At the r²SCAN+rVV10 with HSE06 band edges level, orthorhombic AlGaN2(010) [wurtzite (10-10)] with a trigonal SiTe2(0001) overlayer, lattice match 2 (remark: this method failed a lab check: a barrier's change between two metals on one substrate) shows an electron barrier height of 2.28 eV and a hole barrier height of 2.11 eV.
According to r²SCAN+rVV10, Ga(010) on a TiO2(101) (anatase structure) substrate has an interfacial separation of 1.96 Å.
According to r²SCAN+rVV10, orthorhombic Co2Si(100) deposited on cubic C(100) (remark: this method failed a lab check: work of separation) has an ideal work of separation (W_sep) of 4.68 J m-2.
At the r²SCAN+rVV10 level, Pnma MoO3(100) on R-3m NaInS2(10-14) shows an ideal work of separation (W_sep) of 0.430 J m-2, a shortest distance across the interface of 2.32 Å and an interface dipole Δ of 0.768 eV.
According to r²SCAN+rVV10, fcc Al(100) deposited on tetragonal InGaAs2(112) [zincblende (110)] (remark: this method failed a lab check: work of separation) has an ideal work of separation (W_sep) of 1.02 J m-2.
At the r²SCAN+rVV10 with HSE06 band edges level, the orthorhombic PbO(100)/perovskite YScO3(110) interface shows a band offset VBM(PbO) − VBM(YScO3) of 0.660 eV and a band offset CBM(PbO) − CBM(YScO3) of -2.74 eV.
According to r²SCAN+rVV10, Fm-3m Cu(111) on Pc Ag2ZnSiS4(010) has a shortest distance across the interface of 2.29 Å and an interface dipole Δ of -0.0378 eV.
At the r²SCAN+rVV10 level, orthorhombic Ba2ZnSb2(010) deposited on tetragonal CuInS2(101) shows an ideal work of separation (W_sep) of 0.896 J m-2, a shortest distance across the interface of 2.90 Å and an interface dipole Δ of -2.33 eV.